DFT results

| Crystal | Space group | System | Theory | Remark | Result |
|---|---|---|---|---|---|
| hexagonal tantalum manganese germanide (TaMnGe) | P6̄2m | Zr-on-Ta substitution, 1 in 9 | PBEsol | doubtful | length of lattice vector a 6.457 angstrom; c-axis lattice parameter 3.540 angstrom; mean distance between the dopant and its 11 nearest neighbours 2.808 angstrom; volume change per atom 1.670 % |
| D022 VAl₃ | - | Cr-on-vanadium substitution, 11.1% Cr | PBEsol | - | length of lattice vector a 3.737 angstrom; c-axis lattice parameter 8.223 angstrom; mean distance between the dopant and its 12 nearest neighbours 2.727 angstrom; volume change per atom -0.433 % |
| Co2ZnSn4 | R-3m | - | r2SCAN | - | length of lattice vector a 4.215 angstrom; c-axis lattice parameter 26.00 angstrom |
| Sr3IrO6 | R-3 | N substituting for O (site 1 of 2), 1 in 24 | HSE06 | not the ground state | length of lattice vector a 9.813 angstrom; c-axis lattice parameter 11.43 angstrom; average nearest-neighbor distance at the doped site 1.682 angstrom; volume change per atom 0.403 % |
| monoclinic Ti₅Sn₂ intermetallic | C2/m | Sc-on-Ti substitution (site 1 of 3), 1 in 20 | r2SCAN | - | length of lattice vector a 9.782 angstrom; cell parameter along the b axis 3.831 angstrom; c-axis lattice parameter 6.881 angstrom; mean distance between the dopant and its 12 nearest neighbours 2.991 angstrom; volume change per atom 1.172 % |
| AgCuGa2Se2Te2 | C2 | Zn substituting for Ga (site 1 of 2), 10% Zn | r2SCAN | - | length of lattice vector a 8.389 angstrom; cell parameter along the b axis 11.67 angstrom; c-axis lattice parameter 5.926 angstrom; mean distance between the dopant and its 4 nearest neighbours 2.536 angstrom; volume change per atom -0.285 % |
| orthorhombic titanium molybdenum silicide (TiMoSi) | Pnma | - | r2SCAN | - | length of lattice vector a 6.729 angstrom; cell parameter along the b axis 3.349 angstrom; c-axis lattice parameter 8.055 angstrom |
| tetragonal rubidium scandium silver fluoride (Rb₂ScAgF₆) | I4/mmm | Br-on-F substitution, 1 in 18 | r2SCAN | - | length of lattice vector a 6.439 angstrom; c-axis lattice parameter 8.763 angstrom; average nearest-neighbor distance at the doped site 2.524 angstrom; volume change per atom 5.703 % |
| Mn2AlZn | P4/mmm | - | r2SCAN | doubtful: the k-mesh, or the interpolation on it, may be too coarse | length of lattice vector a 2.721 angstrom |
| tetragonal ordered MgIn₀.₈Al₀.₂ | P4/mmm | - | r2SCAN | - | length of lattice vector a 3.199 angstrom; c-axis lattice parameter 21.45 angstrom; mass per unit volume 4.598 g/cm3; average nearest-neighbour interatomic distance 3.098 angstrom; shortest interatomic contact 3.003 angstrom |
| tetragonal PbSn₄STe₄ | I4/mmm | Sb-on-Sn substitution (next to 6 Te), 25% Sb | r2SCAN | doubtful: the cells may differ in a second way, such as a distortion that only some of them made, so their differences needn't come from the stated change | length of lattice vector a 4.473 angstrom; c-axis lattice parameter 31.54 angstrom; mean distance between the dopant and its 6 nearest neighbours 3.141 angstrom; volume change per atom 1.030 % |
| monoclinic tin selenide (Sn₅Se₄) | P2₁/c | - | PBEsol | - | length of lattice vector a 7.367 angstrom; cell parameter along the b axis 5.676 angstrom; c-axis lattice parameter 12.13 angstrom; mass per unit volume 6.088 g/cm3; average nearest-neighbour interatomic distance 2.712 angstrom; lattice angle β of the conventional cell 102.1 deg |